Nb6As5P (P-62m), at the lattice parameters of Mo6As5P by MACE-MPA-0 (machine-learned potential) -> lowest zone-center optical phonon frequency (negative if imaginary) 129.2 cm^-1
Rh2PtGa (P4/mmm), on the lattice of Rh2PtSn by PET-OMat-S (machine-learned potential) -> lowest zone-center optical phonon frequency (negative if imaginary) 73.24 cm^-1
Co3NiMn4 (Im-3m) by DFT-PBEsol -> lowest zone-center optical phonon frequency (negative if imaginary) 164.2 cm^-1
BeCu2BrCl3 (Cm), -2.4% biaxial strain in the (010) plane, other dimensions held by GFN1-xTB (tight binding) -> lowest zone-center optical phonon frequency (negative if imaginary) 62.04 cm^-1
BaTl2As2 (R-3m) by MACE-MPA-0 (machine-learned potential) -> lowest zone-center optical phonon frequency (negative if imaginary) 30.72 cm^-1
ZrZnPb2 (P4/mmm), at 1.5 GPa by DFT (r2SCAN) -> lowest zone-center optical phonon frequency (negative if imaginary) 56.04 cm^-1
TiNi4Ga (F-43m) by DFT-PBEsol -> lowest zone-center optical phonon frequency (negative if imaginary) -78.51 cm^-1
CuAlSnSe4 (I-4), -2% (001) biaxial strain by hybrid DFT (HSE06) -> lowest zone-center optical phonon frequency (negative if imaginary) 65.60 cm^-1
NbRuIrCo (Pmmm), -0.8% biaxial strain in the (001) plane by DFT-PBEsol -> lowest zone-center optical phonon frequency (negative if imaginary) 148.8 cm^-1
Mg2SeTe (P4/mmm) by DFT-PBEsol -> lowest zone-center optical phonon frequency (negative if imaginary) 36.66 cm^-1
SnGeC4 (P3m1) by DFT (r2SCAN) -> lowest zone-center optical phonon frequency (negative if imaginary) -36.25 cm^-1
CsAgSiF6 (P312) by DFT-PBEsol -> lowest zone-center optical phonon frequency (negative if imaginary) 23.00 cm^-1, average electronic part of the relative permittivity 2.044, mean long-wavelength refractive index 1.430, birefringence (n_e − n_o) -0.039
RaAuOF (P4/nmm) by DFT-PBEsol -> lowest zone-center optical phonon frequency (negative if imaginary) -214.6 cm^-1
Zn4Se3Te (P3m1) by DFT (r2SCAN) -> lowest zone-center optical phonon frequency (negative if imaginary) 38.52 cm^-1, orientation-averaged phonon thermal conductivity at room temperature 11.35 W/(m K), lattice contribution to the thermal conductivity normal to the c axis at room temperature 12.15 W/(m K), κ_ph ∥ c at room temperature 9.736 W/(m K), average κ_L at room temperature (isotopically pure) 11.91 W/(m K)
NaIn3P2Te2 (P-4m2), at the lattice parameters of AgIn3P2Te2 by GAM -> lowest zone-center optical phonon frequency (negative if imaginary) 32.99 cm^-1
L12 Pd3Sn (Pm-3m), (111) in-plane biaxial strain of +1.5%, no out-of-plane cell relaxation by DFT (LDA) -> lowest zone-center optical phonon frequency (negative if imaginary) 104.0 cm^-1